Simulation summary

DFT (r2SCAN) run on PbNb2O6 (C2/c) finished: density = 6.82 g/cm³, energy relative to competing phases = -15 meV per atom, E_coh = 6.22 eV atom⁻¹ [experiment: PbNb2O6 (phase not stated): density = 6.6 g/cm³ (298 K)]